With r2SCAN+rVV10, we obtain for monoclinic In2HfF6 (space group C2/m, #12) a layer electron affinity of 2.17 eV, a layer thickness between outermost nuclei of 4.25 Å, a layer spacing in the crystal of 6.41 Å and a shortest contact between layers of 3.37 Å.

With r2SCAN, we obtain for the tetragonal Pt5AgSi (100) surface (space group P4/mmm, #123) (terminated by half a layer of Pt2Ag over Pt3Si) a surface energy of 1.8 J/m2.

Calculations on a N atom occupying an O lattice site in monoclinic Rb4ThMo4O16 (space group C2/c, #15) (8f site at (0.06, 0.44, 0.37)) with r2SCAN with HSE06 band edges (remark: further charges may be stable) yield a zero phonon line (electron capture at charge 0) of 3.12 eV, a relaxation energy (electron capture at charge 0) of 1.09 eV, a mean phonon energy (electron capture at charge 0) of 69 meV, a lower bound on the Huang Rhys factor (electron capture at charge 0) of 15.7, a classical barrier to nonradiative capture (electron capture at charge 0) of 0.95 eV and an emission peak if radiative (electron capture at charge 0) of 2.03 eV.

With r2SCAN with HSE06 band edges, we obtain for a Cl atom occupying an O lattice site in orthorhombic SrVO2(SeO3)F (space group Pbca, #61) (Wyck. 8c, x/a = 0.13, y/b = 0.61, z/c = 0.39) a zero phonon line (hole capture at charge 0) of 3.09 eV, a relaxation energy (hole capture at charge 0) of 1.45 eV, a mean phonon energy (hole capture at charge 0) of 46 meV, a lower bound on the Huang Rhys factor (hole capture at charge 0) of 31.7, a classical barrier to nonradiative capture (hole capture at charge 0) of 0.46 eV and an emission peak if radiative (hole capture at charge 0) of 1.64 eV.

Calculations on the (001) surface of MnP-type NiSi (space group Pnma) (ending in Si over Ni) with r2SCAN yield a surface energy of 1.9 J/m2.

With r2SCAN, we obtain for Sn on Zn's site in wurtzite ZnO (space group P63mc) a transition level above valence band (+2/+1) of 1.24 eV.

With HSE06, we obtain for an Ag-on-Mg antisite in tetragonal AgMg2InTe4 (space group I-42m, #121) (remark: further charges may be stable) a transition level above valence band (0/-1) of 0.41 eV and a transition level below conduction band (0/-1) of 1.65 eV.

Calculations on F on Se's site in La3AgSiSe7 (space group P63) (site 2b at 1/3 2/3 0.24, in the growth that favours it most) with r2SCAN with HSE06 band edges yield a formation energy with Fermi level at valence band top (charge +1) of 0.02 eV and a formation energy with Fermi level at valence band top (charge -1) of 3.72 eV.

With r2SCAN+rVV10, we obtain for the triclinic CrH16C8O2Br2 (011) surface (space group P-1, #2) (terminated by H over 2 H, C, HC (out of H2C), HC, half a layer of H, C, H, O, H (out of H2C) and Br) an outer atoms move out from slab middle (H) of -0.01 Å.

Calculations on the cubic Ti6Ga2C (110) surface (space group Fm-3m, #225) (terminated by 4 Ti over Ti2Ga2C and, on the other side, terminated by Ti2Ga2C over 4 Ti) with r2SCAN yield a mean surface energy of 2.30 J/m² and a mean tensile surface stress averaged over directions of 1.9 N/m.

Calculations on the (311) surface of ErPtSb (space group F-43m) (ending in half a plane of Er over Sb, from the bulk band edges) with r2SCAN (remark: 4f levels left out) yield an electron affinity of 2.8 eV.

With r2SCAN, we obtain for the monoclinic La2Ni5B4 (110) surface (space group C2/m, #12) (terminated by B over Ni) an outer atoms move out from slab middle (B) of -0.40 Å.

With r2SCAN, we obtain for Eu/Ho site exchange in monoclinic Eu2HoTaO6 (space group P2_1/c, #14) (charge: 0) an energy to exchange two nearby atoms of 1.42 eV.

With HSE06, we obtain for a native Ga interstitial in 2H-gallium(III) antimonide (remark: further charges may be stable) a transition level above valence band (+1/0) of 0.74 eV and a transition level below conduction band (+1/0) of 0.00 eV.

With r2SCAN+rVV10, we obtain for monoclinic SnGeTe2 (space group Pm, #6) a nearest neighbours (Ge–Te) of 2.81 Å and a nearest neighbours (Sn–Te) of 3.03 Å.

Calculations on a chemically disordered alloy of LaTi0.75Ga0.25O3 (space group Pnma, #62) with r2SCAN+U yield a volume of 12 Å³/atom.

Calculations on a F vacancy in cuspidine (Ca4Si2O7F2) (at (0.43, 0.51, 0.6) on a 4e lattice site) with r2SCAN with HSE06 band edges (remark: further charges may be stable) yield a unpaired electrons (charge +1) of 0.00, a unpaired electrons (charge 0) of 1 and a unpaired electrons (charge -1) of 0.00.

Calculations on the (100) surface of Bi12SnO20 (space group I23) (ending in 2 O over 2 O and 4 Bi) with r2SCAN yield a tensile surface stress averaged over directions of -0.6 N/m.

Calculations on an O vacancy in orthorhombic magnesium ditantalate (space group Pbcn, #60) (on the 8d position, fractional coordinates 0.08, 0.12, 0.59) with HSE06 yield a transition level above valence band (+2/+1) of 4.05 eV, a transition level below conduction band (+2/+1) of 1.70 eV, a transition level above valence band (+1/0) of 4.41 eV, a transition level below conduction band (+1/0) of 1.35 eV, a transition level above valence band (0/-1) of 5.42 eV and a transition level below conduction band (0/-1) of 0.34 eV.

Calculations on Al vacancy in AuAlTe2 (space group Ibam) with HSE06 (remark: further charges may be stable) yield a transition level above valence band (+1/0) of 0.12 eV, a transition level below conduction band (+1/0) of 1.29 eV, a transition level above valence band (0/-1) of 0.38 eV, a transition level below conduction band (0/-1) of 1.02 eV, a transition level above valence band (-1/-3) of 1.35 eV and a transition level below conduction band (-1/-3) of 0.06 eV.

With r2SCAN with HSE06 band edges, we obtain for a Li atom occupying a Mg lattice site in layered hexagonal MgMoN2 (in the growth environment that most promotes this defect) (remark: Its formation energy is below zero at every Fermi level, so either the crystal takes up this defect in bulk, or a competing phase that would limit it isn't listed) a formation energy with Fermi level in mid gap of -0.98 eV.

Calculations on interstitial Ge in Hf3GeO8 (space group I-42m) (in the growth that favours it most) with r2SCAN with HSE06 band edges (remark: further charges may be stable) yield a formation energy with Fermi level at valence band top (charge -2) of 15.88 eV.

With r2SCAN with HSE06 band edges, we obtain for a N atom occupying an O lattice site in trigonal CaTiTeO6 (space group P312, #149) a zero phonon line (hole capture at charge -1) of 2.56 eV, a relaxation energy (hole capture at charge -1) of 1.17 eV, a mean phonon energy (hole capture at charge -1) of 63 meV, a lower bound on the Huang Rhys factor (hole capture at charge -1) of 18.6, a classical barrier to nonradiative capture (hole capture at charge -1) of 0.41 eV and an emission peak if radiative (hole capture at charge -1) of 1.38 eV.

With r2SCAN, we obtain for diffusion of the Zr_Hf-V_Hf complex in monoclinic hafnium(IV) oxide (charge state -4) (remark: this method missed its lab check) a migration barrier (along [0 0 1]) of 3.15 eV.